DFT results

formula & symmetry & case & method & remark & result \\
\hline
Ag2CuNTe4 & P-42c & - & WC & - & electronic DOS in a window of about ±0.4 eV centered on the Fermi energy 0.499 states/eV per atom \\
Ga2 Ni3 Sc1 & P6$_{3}$/mmc & under uniaxial strain of -1% in the [0001] direction & r2SCAN & - & electronic DOS in a window of about ±0.4 eV centered on the Fermi energy 0.464 states/eV per atom; ΔE vs. the undeformed cell 0.660 meV atom⁻¹; uniaxial stress (tension positive) -1.695 GPa \\
TiRuSi & Pnma & +2% uniaxial strain along [010] & r²SCAN+D3(BJ) & doubtful: the average over energy may be far from the value at the Fermi level itself, and can even change the other way & electronic DOS in a window of about ±0.4 eV centered on the Fermi energy 0.420 states/eV per atom \\
Ge5 In2 Sn3 Sr4 Zn6 & Fmm2 & under biaxial strain of -1.5% in the (001) plane & PBEsol & doubtful & electronic DOS in a window of about ±0.4 eV centered on the Fermi energy 0.217 states/eV per atom \\